Simulation summary

compound, space group, functional, result
Na4Al4Ge12Si7, "P-43n, no. 218", r2SCAN, formation energy from the elements 0.0 eV atom⁻¹
PbHfO3, I4/m, "r²SCAN with the gap of HSE06, with independent particles", "extinction coefficient k of the film at 193 nm 1.01; n (film, λ = 193 nm) 2.59"
Ca2TaNbO4F2, "Pm, no. 6", r2SCAN, theoretical band gap Eg 1.6 eV
NaLiCa4Sb2O2, "P2/m, no. 10", r²SCAN+rVV10, total magnetic moment per atom 0.0 μ_B/atom